{"compound": "TiW6", "space_group": "R-3m", "system": "titanium-site tantalum, 1-in-4 replacement", "method": "optB88-vdW", "density of states within about 0.4 eV of the Fermi level [states/eV per atom]": 0.436}